Calculated properties

| formula | system | functional | result |
|---|---|---|---|
| third transition state in the aqueous cleavage of the Si-Si bond of Si(OH)3-SiH3 (a cluster model of silicon) by F⁻ | 3 further explicit waters, etchant at 1 mol/L, associative path; at this point: H transfer | B3LYP-D4/C-PCM | Si-Si distance (bond to the leaving group) 4.127 Å; magnitude of the imaginary frequency 981 cm-1 |
| second transition state in the aqueous oxidation of the Si-Si bond of Si(SiH3)F2-SiH3 (a cluster model of silicon) by ClO⁻ | 3 further explicit waters, etchant at 1 mol/L, multistep oxidation; at this point: Si-O forms, Si-Si breaks and O-Cl breaks | B3LYP-D4/C-PCM | Si-Si distance (bond to the leaving group) 2.439 Å; magnitude of the imaginary frequency 329 cm-1 |
| first intermediate in the aqueous cleavage of the Si-Si bond of Si(OH)-Si across the dimer of a nine-atom cage cut from Si(100) and capped with H (a cluster model of silicon) by HF2⁻ | 3 further explicit waters, etchant at 1 mol/L, associative path; at this point: adduct | B3LYP-D4/C-PCM | Si-Si distance (bond to the leaving group) 2.385 Å; Si-F distance (new bond) 1.877 Å; angle between the new bond and the bond to the leaving group 86 degrees |
| first intermediate in the aqueous cleavage of the Si-Si bond of SiH2(OH)-Si(SiH3)(GeH3)2 (a cluster model of SiGe) by F⁻ | 3 further explicit waters, etchant at 1 mol/L, associative path; at this point: adduct | B3LYP-D4/C-PCM | Si-Si distance (bond to the leaving group) 2.375 Å; Si-F distance (new bond) 1.843 Å; angle between the new bond and the bond to the leaving group 88 degrees |
| second transition state in the aqueous oxidation of the Si-Si bond of Si(SiH3)(OH)2-SiH3 (a cluster model of silicon) by H2O2 | 3 further explicit waters, etchant at 1 mol/L, multistep oxidation; at this point: H transfer | B3LYP-D4/C-PCM | Si-Si distance (bond to the leaving group) 2.370 Å; magnitude of the imaginary frequency 335 cm-1 |
| the intermediate in the aqueous oxidation of the Si-Si bond of SiH2(SiH3)-SiH3 (a cluster model of silicon) by ClO⁻ | 3 further explicit waters, etchant at 1 mol/L, multistep oxidation; at this point: adduct | B3LYP-D4/C-PCM | Si-Si distance (bond to the leaving group) 2.345 Å; Si-O distance (new bond) 1.993 Å; angle between the new bond and the bond to the leaving group 94 degrees |
| first intermediate in the aqueous cleavage of the Si-Si bond of Si(OH)3-SiH2OH (a cluster model of silicon) by HF | 3 further explicit waters, etchant at 1 mol/L, associative path; at this point: adduct | B3LYP-D4/C-PCM | Si-Si distance (bond to the leaving group) 2.344 Å; Si-F distance (new bond) 1.783 Å; angle between the new bond and the bond to the leaving group 83 degrees |
| second transition state in the aqueous cleavage of the Si-Si bond of SiH2(OH)-SiH2CH3 (a cluster model of carbon-doped silicon) by HF2⁻ | 3 further explicit waters, etchant at 1 mol/L, associative path; at this point: Si-Si breaks and 2 H transfers | B3LYP-D4/C-PCM | Si-Si distance (bond to the leaving group) 3.144 Å; magnitude of the imaginary frequency 74 cm-1 |
| the first transition state in the aqueous oxidation of the Si-Si bond of SiF-Si across the dimer of a nine-atom cage cut from Si(100) and capped with H (a cluster model of silicon) by HO2⁻ | 3 further explicit waters, etchant at 1 mol/L, multistep oxidation; at this point: Si-O forms and H transfer | B3LYP-D4/C-PCM | Si-Si distance (bond to the leaving group) 2.372 Å; magnitude of the imaginary frequency 373 cm-1; Si-O distance (forming bond) 2.248 Å; angle between the forming bond and the bond to the leaving group 83 degrees |
| reactant complex (RC) of the oxidative addition RuCl₂(CO)₂(g) + Si₂H₆(g) → Ru(SiH₃)₂Cl₂(CO)₂(g) | spin-zero state | ωB97X-D3(BJ) | Si-Si distance (bond that the reaction breaks) 2.33 Å; Si-Si Mayer bond order (bond that the reaction breaks) 0.92; Ru-Si distance (shorter bond that the reaction forms) 2.43 Å; Ru-Si Mayer bond order (shorter bond that the reaction forms) 0.43; Ru-Si distance (longer bond that the reaction forms) 4.12 Å; Ru-Si Mayer bond order (longer bond that the reaction forms) 0.00 |
| intermediate in the aqueous oxidation of the Si-Si bond of Si(OH)3-SiH3 (a cluster model of silicon) by HO2⁻ | 1 further explicit water, etchant at 1 mol/L, multistep oxidation; at this point: adduct | B3LYP-D4/C-PCM | Si-Si distance (bond to the leaving group) 2.380 Å |
| intermediate in the aqueous oxidation of the Si-Si bond of SiH2-Si on an edge of a ten-atom cage cut from silicon and capped with H, as on a (100) face (a cluster model of silicon) by H2O2 | 3 further explicit waters, etchant at 1 mol/L, multistep oxidation; at this point: with the bond whole | B3LYP-D4/C-PCM | Si-Si distance (bond to the leaving group) 2.359 Å |
| first transition state in the aqueous oxidation of the Si-Si bond of Si(SiH3)2F-SiH3 (a cluster model of silicon) by H2O2 | 3 further explicit waters, etchant at 1 mol/L, multistep oxidation; at this point: Si-O forms and H transfer | B3LYP-D4/C-PCM | Si-Si distance (bond to the leaving group) 2.358 Å; magnitude of the imaginary frequency 378 cm-1; Si-O distance (forming bond) 2.018 Å; angle between the forming bond and the bond to the leaving group 85 degrees |
| the second transition state in the aqueous cleavage of the Si-Si bond of SiHF2-SiH3 (a cluster model of silicon) by F⁻ | 3 further explicit waters, etchant at 1 mol/L, associative path; at this point: Si-O forms | B3LYP-D4/C-PCM | Si-Si distance (bond to the leaving group) 2.377 Å; magnitude of the imaginary frequency 78 cm-1; Si-O distance (forming bond) 2.307 Å; angle between the forming bond and the bond to the leaving group 177 degrees |
| gaseous Si(SiH3)2⁻ | doublet, anion of: bis(silyl)silicon | ωB97X-D3(BJ) | Si-Si distance (center to ligand) 2.331 Å; Si-Si-Si angle (at the central atom) 88 degrees |
| transition state in the aqueous cleavage of the Si-Si bond of Si(SiH3)2(OH)-SiH3 (a cluster model of silicon) by water (helped by H3PO4) | 3 further explicit waters, etchant at 1 mol/L, direct path with no adduct; at this point: Si-O forms, Si-Si breaks and 3 H transfers | B3LYP-D4/C-PCM | Si-Si distance (bond to the leaving group) 3.615 Å; magnitude of the imaginary frequency 48 cm-1; Si-O distance (forming bond) 1.702 Å; angle between the forming bond and the bond to the leaving group 161 degrees |
| the first transition state in the aqueous oxidation of the Si-Si bond of Si(SiH3)2F-SiH3 (a cluster model of silicon) by peracetic acid | 3 further explicit waters, etchant at 1 mol/L, multistep oxidation; at this point: Si-O forms and 2 H transfers | B3LYP-D4/C-PCM | Si-Si distance (bond to the leaving group) 2.363 Å; magnitude of the imaginary frequency 511 cm-1; Si-O distance (forming bond) 1.983 Å; angle between the forming bond and the bond to the leaving group 82 degrees |
| the second intermediate in the aqueous cleavage of the Si-Si bond of Si(OH)-Si across the dimer of a nine-atom cage cut from Si(100) and capped with H (a cluster model of silicon) by F⁻ | 3 further explicit waters, etchant at 1 mol/L, associative path; at this point: with the bond broken and a new group on the center | B3LYP-D4/C-PCM | Si-Si distance (bond to the leaving group) 4.469 Å; Si-F distance (new bond) 1.651 Å; angle between the new bond and the bond to the leaving group 158 degrees |
| intermediate in the aqueous cleavage of the Si-Si bond of SiF-Si under the dimer of a nine-atom cage cut from Si(100) and capped with H (a cluster model of silicon) by water | 3 further explicit waters, in pure water, direct path with no adduct; at this point: with the bond broken and a new group on the center | B3LYP-D4/C-PCM | Si-Si distance (bond to the leaving group) 3.953 Å; Si-O distance (new bond) 1.661 Å; angle between the new bond and the bond to the leaving group 51 degrees |
| the first intermediate in the aqueous cleavage of the Si-Si bond of SiH2(OH)-Si(SiH3)2GeH3 (a cluster model of SiGe) by OH⁻ | 3 further explicit waters, etchant at 1 mol/L, associative path; at this point: adduct | B3LYP-D4/C-PCM | Si-Si distance (bond to the leaving group) 2.553 Å |
| the intermediate in the aqueous cleavage of the Si-Si bond of Si(SiH3)2(OH)-SiH3 (a cluster model of silicon) by water | 3 further explicit waters, in pure water, associative path; at this point: adduct | B3LYP-D4/C-PCM | Si-Si distance (bond to the leaving group) 2.360 Å |
| second transition state in the aqueous oxidation of the Si-Si bond of Si(OH)-Si across the dimer of a nine-atom cage cut from Si(100) and capped with H (a cluster model of silicon) by H2O2 | 3 further explicit waters, etchant at 1 mol/L, multistep oxidation; at this point: Si-O forms, Si-Si breaks, O-O breaks and 2 H transfers | B3LYP-D4/C-PCM | Si-Si distance (bond to the leaving group) 2.555 Å; magnitude of the imaginary frequency 335 cm-1 |
| first intermediate in the aqueous cleavage of the Si-Si bond of SiH(OH)-SiH2 in the ring SiH(OH)(SiH2)3 (a cluster model of amorphous silicon) by HF2⁻ | 3 further explicit waters, etchant at 1 mol/L, associative path; at this point: adduct | B3LYP-D4/C-PCM | Si-Si distance (bond to the leaving group) 2.368 Å; Si-F distance (new bond) 1.804 Å; angle between the new bond and the bond to the leaving group 95 degrees |
| first intermediate in the aqueous cleavage of the Si-Si bond of SiH3-SiH3 (a cluster model of silicon) by water (helped by ethylenediamine) | 3 further explicit waters, etchant at 1 mol/L, associative path; at this point: adduct | B3LYP-D4/C-PCM | Si-Si distance (bond to the leaving group) 2.355 Å; Si-O distance (new bond) 1.904 Å; angle between the new bond and the bond to the leaving group 95 degrees |
| gaseous Si(SiH3)F2⁻ | singlet, anion of: difluoro(silyl)silicon | ωB97X-D3(BJ) | Si-Si distance 2.448 Å; Si-F distance (center to ligand) 1.682 Å; F-Si-F angle (at the central atom) 98 degrees; F-Si-Si angle (at the central atom) 96 degrees |
| first transition state in the aqueous cleavage of the Si-Si bond of SiH2(OH)-SiH2SiH3 (a cluster model of silicon) by water | 3 further explicit waters, in pure water, direct path with no adduct; at this point: Si-O forms, Si-Si breaks and H transfer | B3LYP-D4/C-PCM | Si-Si distance (bond to the leaving group) 3.087 Å; magnitude of the imaginary frequency 92 cm-1; Si-O distance (forming bond) 1.706 Å; angle between the forming bond and the bond to the leaving group 166 degrees |
| the second transition state in the aqueous cleavage of the Si-Si bond of SiF-Si across the dimer of a nine-atom cage cut from Si(100) and capped with H (a cluster model of silicon) by HF | 3 further explicit waters, etchant at 1 mol/L, associative path; at this point: Si-Si breaks | B3LYP-D4/C-PCM | Si-Si distance (bond to the leaving group) 3.386 Å; magnitude of the imaginary frequency 97 cm-1 |
| second transition state in the aqueous cleavage of the Si-Si bond of SiH2-Si on an edge of a ten-atom cage cut from silicon and capped with H, as on a (100) face (a cluster model of silicon) by water | 3 further explicit waters, in pure water, direct path with no adduct; at this point: 2 H transfers | B3LYP-D4/C-PCM | Si-Si distance (bond to the leaving group) 4.212 Å; magnitude of the imaginary frequency 1114 cm-1 |
| the first transition state in the aqueous cleavage of the Si-Si bond of Si(SiH3)2(OH)-SiH3 (a cluster model of silicon) by NH3 | 3 further explicit waters, etchant at 1 mol/L, direct path with no adduct; at this point: Si-N forms and Si-Si breaks | B3LYP-D4/C-PCM | Si-Si distance (bond to the leaving group) 3.596 Å; magnitude of the imaginary frequency 68 cm-1; Si-N distance (forming bond) 1.886 Å; angle between the forming bond and the bond to the leaving group 169 degrees |
| first intermediate in the aqueous cleavage of the Si-Si bond of Si(OSiH3)3-SiH3 (a cluster model of silicon under its native oxide) by F⁻ | 3 further explicit waters, etchant at 1 mol/L, associative path; at this point: adduct | B3LYP-D4/C-PCM | Si-Si distance (bond to the leaving group) 2.350 Å; Si-F distance (new bond) 1.768 Å; angle between the new bond and the bond to the leaving group 85 degrees |
| first intermediate in the aqueous cleavage of the Si-Si bond of SiH2-Si on an edge of a ten-atom cage cut from silicon and capped with H, as on a (100) face (a cluster model of silicon) by OH⁻ | 3 further explicit waters, etchant at 1 mol/L, associative path; at this point: adduct | B3LYP-D4/C-PCM | Si-Si distance (bond to the leaving group) 2.338 Å; Si-O distance (new bond) 1.766 Å; angle between the new bond and the bond to the leaving group 101 degrees |
| third intermediate in the aqueous oxidation of the Si-Si bond of SiF3-SiH3 (a cluster model of silicon) by HO2⁻ | 3 further explicit waters, etchant at 1 mol/L, multistep oxidation; at this point: adduct | B3LYP-D4/C-PCM | Si-Si distance (bond to the leaving group) 2.385 Å |